First-principles data

TaNi₂ on top of ZnO(0001̄); r²SCAN with HSE06 band edges (remark: this method failed its lab check); Φ_Bn: 0.30 eV; Φ_Bp: 2.20 eV
VPd₃ on top of InGaAs₂(001); r²SCAN with HSE06 band edges (remark: this method failed its lab check); Φ_Bn: 0.03 eV; Φ_Bp: 0.49 eV